Computed values

r²SCAN+U+rVV10 gives alpha-CoI<sub>2</sub> (remark: without LO-TO splitting) a maximum zone-center phonon frequency (no LO-TO splitting) of 166 cm⁻¹.